crystal & system & theory & remark & ground-state QTAIM charge of Ru [e] & Bader charge on core-ionised Ru, counting the hole's positive charge [e] \\
\hline
adsorbate-free Ru(0001) & surface Ru atom (bonded to H and 9 Ru; level with the adsorbate-free surface's top heavy atom; one of 2 alike) beside reacted MeCHO (split into C2H3O (on Ru) and H (on Ru)), adsorption density 0.99 nm⁻² & r2SCAN on r2SCAN+rVV10 geometries & other products may be lower & 0.03 & -0.25 \\